[DFT-PBEsol] cinnabar-type HgTe, ε_biax = +1% in the (0001) plane: effective mass of electrons = 0.51 m_e; vs expt.: unstrained HgTe (F-43m): electron mass 0.029 m_e
[DFT-PBEsol] monoclinic Sn₂GeSiO₈ (space group P2/m, No. 10), ε_biax = +1.5% in the (001) plane: effective mass of electrons = 0.22 m_e
[DFT-PBE] monoclinic ordered Hf₀.₂₅Zr₀.₇₅O₂ (space group C2/c, No. 15): effective mass of electrons = 0.85 m_e
[DFT-PBE] tetragonal ordered Cs₀.₅Rb₀.₅Cl (space group P4/mmm, No. 123), ε_biax = -1% in the (001) plane: effective mass of electrons = 0.37 m_e
[LAK] cubic K₃MoI₆ (space group Fm-3m, No. 225), keeping the K₃MoBr₆ lattice (remark: doubtful): effective mass of electrons = 0.83 m_e
[r2SCAN+D3(BJ)] cubic perovskite LaAlO₃, uniaxial strain ∥ [110]: +3%, transverse dimensions constant: effective mass of electrons = 0.55 m_e
[DFT-PBEsol] rhombohedral CdZnTi₂O₆ (space group R3, No. 146), ε_biax = -0.5% in the (0001) plane: effective mass of electrons = 2.67 m_e
[DFT-PBEsol] thenardite (Na2SO4) (space group Fddd): effective mass of electrons = 0.52 m_e
[DFT-PBEsol] Y2ScInN4 (space group R3m): effective mass of electrons = 0.37 m_e
[PBE+D3(BJ)] monoclinic ordered WS₁.₂Se₀.₈ (space group Cm, No. 8), ε_biax = -0.8% in the (001) plane (remark: doubtful): effective mass of electrons = 0.51 m_e
[DFT-PBEsol] β-Ge₃N₄, +2.4% axial strain in the [0001] direction: effective mass of electrons = 0.22 m_e
[DFT-PBE] rhombohedral RbZn₂BO₃H₂ (space group R32, No. 155): effective mass of electrons = 0.68 m_e